bare TiSi$_{2}$ (001) substrate (C54 phase), surface Ti atom (bonded to H and 8 Si; 0.1 Å below the adsorbate-free surface's top heavy atom) beside intact adsorbed W(NtBu)2(NMe2)2, surface coverage 0.64 nm⁻²; r2SCAN+rVV10 (remark: the thin slab distorts; the surface is metastable, as it has a lower form; partly dissociated, with a bond stretched by over 18%; a bond of the surface opens); bond length Ti-H 2.16 Å; shortest bond length Ti-Si 2.54 Å; longest bond length Ti-Si 2.81 Å